{"compound": "bare RuAl (110) substrate", "system": "surface Al atom (bonded to 6 Ru and 4 Al, and to Cl and Mo of the adsorbate; 0.2 Å below the adsorbate-free surface's top heavy atom) beside intact adsorbed MoO2Cl2, surface concentration Γ = 1.00 nm⁻²", "method": "PBEsol ΔSCF on r2SCAN+rVV10 geometries", "remark": "its lab check passed, but had no case like this; partly dissociated, with a bond stretched by over 18%; at best metastable, as a reacted form is lower", "core-level Al 2p3/2 binding-energy shift (relative to the substrate's own line) [eV]": 0.57}
{"compound": "pristine (-111) facet of m-HfO2", "system": "one impact of a neutral 50 eV Ar atom, incident along the normal, on a line that passes 0.83 Å from O 1.0 Å below the top and 1.46 Å from Hf 1.5 Å below the top, slab at 0 K", "method": "r2SCAN", "remark": "not checked against measurements; one trajectory, not a mean", "lasting energy change (of the relaxed slab and whatever left it, at rest, over the untouched slab and the free projectile) [eV]": 1.04}
{"compound": "trinickel silicide (Ni3Si)", "space_group": "Pm-3m, cubic", "system": "boron trapped by the silicon vacancy, B in 12-fold Ni coordination", "method": "r2SCAN", "remark": "not checked against measurements", "binding energy of interstitial B to the vacancy (positive if they attract, without zero-point energy) [eV]": 2.20, "binding energy of interstitial B to the vacancy (positive if they attract, with zero-point energy) [eV]": 2.31}
{"compound": "Si(110), each top Si atom capped by one H, after adsorption of 1.6 HF nm⁻²", "system": "periodic surface cell, 1.25 nm² in area", "method": "r2SCAN+rVV10", "remark": "a rebuilt layer, which a real surface needn't reach; from a provisional projection", "mean F-Si ICOHP (added F bonded to 1 Si) [eV]": -8.37, "mean F-Si bond order ICOBI (added F bonded to 1 Si)": 0.67}
{"compound": "ruthenium (Ru)", "space_group": "P6_3/mmc, hexagonal", "system": "isolated [10-10] nanowire with a diameter of 0.47 nm, made, 6 atoms per unit cell", "method": "RPBE on rescaled r2SCAN geometries", "remark": "this method missed its lab check on elements' work functions", "work function [eV]": 3.85}
{"compound": "clean (110) surface of molybdenum", "system": "reaction C5H13O2Si* → C3H7* + C2H6O2Si* at a full inhibitor layer of trimethoxy(propyl)silane (bound by Si(nPr)(OMe)3 → SiC5H13O2* + CH2O* + ½ H2; 2.0 per nm²), 1.54 nm² of surface per supercell", "method": "transition-state theory on rev-vdW-DF2//r2SCAN+rVV10", "remark": "r2SCAN+rVV10 missed its lab check on layers' densities and losses; a higher saddle may lie on the way; other bonds change too; the products may lie far above their lowest places", "log10 of the reverse rate constant in s⁻¹ (250 °C)": 8.1}
{"compound": "monoclinic ZrO2", "space_group": "P21/c", "system": "F on O's site, threefold O site, charge +1, no free-carrier scattering, 1e20 defects/cm³, averaged over directions", "method": "PBEsol (partly with r2SCAN force constants) + T-matrix and Boltzmann transport", "remark": "the same calculation in r2SCAN missed its lab check on dopants that give free carriers; the defect's scattering is probably a little low; the host's anharmonic force constants fit less well than usual", "lattice thermal conductivity at 300 K (with only the defect's force-constant change) [W/(m K)]": 10.4}
{"compound": "gaseous Ta(tBu)F4", "system": "name: (tert-butyl)tetrafluorotantalum", "method": "ωB97X-D3(BJ)", "Ta-C distance (center to ligand) [Å]": 2.130, "shortest Ta-F distance (center to ligand) [Å]": 1.870, "longest Ta-F distance (center to ligand) [Å]": 1.887, "smallest C-Ta-F angle [degrees]": 92, "largest C-Ta-F angle [degrees]": 111, "smallest F-Ta-F angle [degrees]": 88}
{"compound": "(101) face of α-cristobalite (SiO2) bearing 4.9 NH2 groups per square nanometer", "system": "reaction N-H* + HfCl4 → N-HfCl3* + HCl, 1.63 nm² of surface per supercell", "method": "rev-vdW-DF2//r2SCAN+rVV10", "remark": "r2SCAN+rVV10 missed its lab check on barriers; the slab has a lower form; the surface is metastable, as it has a lower form", "activation barrier (from the adsorbed state) [eV]": 1.14, "transition-state energy (relative to the separated reactants) [eV]": -0.29}
{"compound": "3C-silicon carbide", "system": "potassium dopant on a carbon site, 1E20 defects/cc, defect charge +3, free-carrier scattering off", "method": "r2SCAN + T-matrix and Boltzmann transport", "remark": "this method missed its lab check on dopants that give free carriers; the defect's scattering is probably a little low; may not be converged in the phonon mesh", "lattice thermal conductivity at 200 K [W/(m K)]": 275, "lattice thermal conductivity at 400 K [W/(m K)]": 167, "lattice thermal conductivity at 600 K [W/(m K)]": 122}
{"compound": "Mo3Al", "space_group": "Pm-3n", "system": "free-standing 0.68 nm thick (100) film, 5 atomic layers, both faces Al/Mo-terminated", "method": "PBEsol on rescaled r2SCAN geometries", "remark": "functionals differ widely on its moments", "largest atomic magnetic moment [μB]": 0.00}
{"compound": "vacant O site near the boundary between non-crystalline ZrO2 and non-crystalline Al2O3", "system": "at a depth of 1.7 Å in amorphous ZrO2 from interface 2, with 1 Al and 2 Zr nearest neighbors, E_F = E_VBM of a-ZrO2, relative to molecular O2", "method": "HISS", "remark": "one site in one model; a nearby site is lower; a lower state of another sort isn't counted; includes a wider rearrangement of the stack; not converged with the cell's size; a lower structure may be missing; not checked against measurements", "formation energy (charge +2) [eV]": -3.14}
{"compound": "gallium nitride (GaN)", "space_group": "P6_3mc, hexagonal", "system": "wurtzite, uniaxial tension along [2-1-10], all other stress components relaxed", "method": "r2SCAN", "transverse strain (along [0001], at 27.5% tensile strain) [%]": -5.2}
{"compound": "clean (111) surface of copper", "system": "(cyclopentadienyl)tris(dimethylamido)hafnium adsorbed on a full inhibitor layer of CF3COOH (bound by CF3COOH → C2O2F3* + ½ H2; 6.1 per nm²), less one molecule per cell,, 1.48 nm² of surface per supercell", "method": "rev-vdW-DF2//r2SCAN+rVV10", "remark": "not checked against measurements; the adsorbed precursor is ionized, so this holds only at about one per cell", "molecular adsorption energy (negative if bound) [eV]": -0.95}
{"compound": "Al replacing Si at the coincidence-lattice interface between Ti(0001) and Si-terminated CoSi2(111)", "system": "substituting on the most compressed Si site, one solute atom per 0.86 nm², matched at 7:12 surface cells, rotated by 10.9°, Ti strained by -2.2% and -2.2%", "method": "r2SCAN", "remark": "not checked against measurements; an idealized interface, with no sites tried inside the Ti; the partner has distorted; the host has moments that may be an artifact; the interface was relaxed in a higher electronic state", "segregation energy from a substitutional site in bulk CoSi2 (negative if bound) [eV]": 0.24}
{"compound": "amorphous Si3N4 with 4.3 NH2 and 4.3 NH per nm²", "system": "reaction aniline → NHPh* + H* (by N-H scission, opening one of the surface's Si-N bonds), 1.16 nm² cell, gas at 10 Pa", "method": "transition-state theory on optB88-vdW//r2SCAN+rVV10", "remark": "r2SCAN+rVV10 missed its lab check on sticking probabilities; its edge-sharing tetrahedra may be unusually reactive; one patch of a glass that a learned potential made; the slab has a lower form", "log10 of the reverse rate constant in s⁻¹ (250 °C)": 0.1}
{"compound": "zinc-blende Ge0.5Si0.5", "system": "yttrium dopant on a silicon site", "method": "r2SCAN with HSE06 band edges", "remark": "not converged with the cell's size; a charge may not be stable; this method missed its lab check on levels", "zero phonon line (electron capture at charge 0) [eV]": 0.65, "relaxation energy (electron capture at charge 0) [eV]": 0.24, "mean phonon energy (electron capture at charge 0) [meV]": 18, "lower bound on the Huang Rhys factor (electron capture at charge 0)": 13.5, "classical barrier to nonradiative capture (electron capture at charge 0) [eV]": 0.17, "emission width at 300 K (electron capture at charge 0) [eV]": 0.27}
{"compound": "fluorine interstitial (F_i) in amorphous InGaZnO4", "system": "site where it relaxes to a fluoride ion in the -1 charge state, d(F–Zn) = 2.07, 2.10, 2.11 Å, E_F = E_C, μ_F = ½E(F2)", "method": "r2SCAN", "remark": "a learned potential made the glass; not checked against measurements; one site in one model; includes a lasting rearrangement of the glass", "formation energy (charge -1) [eV]": -3.08}
{"compound": "perovskite modification of SrHfO3", "system": "coherent (110) layer, biaxial misfit strain u_m = +2%, Pnma phase", "method": "PBEsol", "remark": "not checked against measurements", "strain energy relative to the stress-free cell [meV per formula unit]": 42.5, "mean in-plane stress (positive if tensile) [GPa]": 5.2}
{"compound": "aqueous reaction with reactants HF and SiF3(OSiF3) and products SiF4 and SiF3(OH)", "system": "solutes in molecular (undissociated) form, 1 M in pure water, implicit solvation only", "method": "ωB97M-V/C-PCM//B3LYP-D4", "remark": "checked against only a few measurements", "Gibbs energy of reaction at 25 °C [kJ/mol]": -23.8}
{"compound": "the reaction Zn(C2H5)(acac)* → Zn(acac)* + C2H5* on Rh(111)", "system": "acac: acetylacetonate", "method": "RPBE//rev-vdW-DF2", "remark": "this method puts whole depositions too far uphill", "reaction energy (each species adsorbed separately) [eV]": -0.19}
{"compound": "C5H10NO2 monocation in an aqueous medium", "system": "singlet, protonated at amine N and carboxyl O; ligand, in any protonation state: L-prolinate", "method": "ωB97M-V/SMD//B3LYP-D4 with 12 explicit outer waters", "mean total intrinsic atomic orbital charge on the outer waters [e]": 0.20}
{"compound": "calcium-doped cubic rocksalt Al0.75Sc0.25N (6.25% of cation sites) with a compensating nitrogen deficiency of 2.08% of the N sites", "system": "zero pressure, one Al33Sc12Ca3N47 SQS", "method": "r2SCAN+rVV10", "volume per cation site [Å³]": 18.92}
{"compound": "amorphous Ga-Zn oxide (Ga:Zn = 5:1)", "system": "H atom (neighbours Ga at 1.55 Å (which has 3 O), Ga at 2.04 Å (4 O); nearest O at 2.40 and 2.53 Å) at interstitial H (charge -1; as H on metal; nearest metals Ga at 1.5 Å, Ga at 2.0 Å, Ga at 3.2 Å, Zn at 3.3 Å and Ga at 3.6 Å)", "method": "LAK on r2SCAN geometries", "remark": "such values missed their lab check, which had only other elements; a learned potential made the glass; usually not the lowest form at this charge; includes a lasting rearrangement of the glass", "quadrupole coupling C_Q of ²H [MHz]": 0.083, "field-gradient asymmetry η": 0.24}
{"compound": "gas-phase dissociative ionization e⁻ + In(C5Me5)Me → InMe⁺ + C5Me5 + 2 e⁻", "method": "r2SCAN-D4//ωB97X-D3(BJ)", "remark": "not checked against measurements", "thermochemical threshold energy at 0 K [eV]": 8.26}
{"compound": "monoclinic (P21/c) HfO2 with In on 3.12% of the cation sites and Ta on 3.12% of the cation sites", "system": "stress-free, one quasi-random Hf30InTaO64 cell", "method": "r2SCAN+rVV10", "monoclinic angle [degrees]": 99.2, "volume per cation site [Å³]": 34.22}
{"compound": "SiF2CH3 on Si-terminated CoSi2(111)", "method": "rev-vdW-DF2", "net Bader charge on the adsorbate [e]": -0.04, "work function change on adsorption (one adsorbate per 1.12 nm²) [eV]": 0.19, "highest harmonic wavenumber of the adsorbate [cm-1]": 3028}
{"compound": "*MoBr4 → *MoBr3 + *Br on Mo3Si(110) (Si-terminated)", "method": "harmonic transition-state theory on r2SCAN+rVV10//rev-vdW-DF2", "remark": "the same calculation in rev-vdW-DF2 missed its lab check on barriers; it probably has a faster way to split", "log10 of the forward rate constant in s⁻¹ (200 °C)": 11.0, "log10 of the forward rate constant in s⁻¹ (300 °C)": 11.3, "log10 of the forward rate constant in s⁻¹ (400 °C)": 11.5, "log10 of the backward rate constant in s⁻¹ (300 °C, per site at unit coverages)": 5.5, "log10 of the reaction probability per collision from the gas (300 °C)": 0.0}
{"compound": "zinc-blende GaAs", "space_group": "F-43m", "system": "Pd on Ga's site, charge -1, no free-carrier scattering, 1e20 defects/cm³", "method": "HSE06 (partly with r2SCAN force constants) + T-matrix and Boltzmann transport", "remark": "the same calculation in r2SCAN missed its lab check on dopants that give free carriers; the defect's scattering is probably a little low; rough, as its electronic state depends on the k-points; rough, as an atom is too loosely held to be harmonic; the force constants are rough", "lattice thermal conductivity at 300 K (free paths limited by boundaries to 20 nm) [W/(m K)]": 5.48, "lattice thermal conductivity at 300 K (free paths limited by boundaries to 100 nm) [W/(m K)]": 9.97, "lattice thermal conductivity at 300 K (free paths limited by boundaries to 1000 nm) [W/(m K)]": 14.9}
{"compound": "bond scission in a free W(OH)3 molecule to form W(OH)2 and OH", "method": "PBE0-D3(BJ)//ωB97X-D3(BJ)", "remark": "not checked against measurements; a ground state's spin is unsure", "bond dissociation energy at 0 K [eV]": 4.41}
{"compound": "iridium (Ir)", "space_group": "Fm-3m, cubic", "system": "niobium substitutional", "method": "PBEsol + defect scattering theory", "remark": "spin-orbit coupling would change it", "residual resistivity in the dilute limit [μΩ cm per at.%]": 2.40}
{"compound": "product complex of the gas-phase oxygen transfer Ru(C6H6) + N2O → RuO(C6H6) + N2", "system": "2S+1 = 3", "method": "ωB97X-D3(BJ)", "N-O distance (bond that the reaction breaks) [Å]": 3.57, "N-O Mayer bond order (bond that the reaction breaks)": 0.00, "Ru-O distance (bond that the reaction forms) [Å]": 1.77, "Ru-O Mayer bond order (bond that the reaction forms)": 1.50}